LAK on r2SCAN geometries gives an O atom (bonded to 1 Ga and 2 Zn at 1.81 to 1.91 Å) in amorphous InGaZnO4 of low density (4.75 g/cm³) (defect-free, quenched sample 1) (remark: such values missed their lab check; a learned potential made the glass) a quadrupole coupling C_Q of ¹⁷O of 5.08 MHz.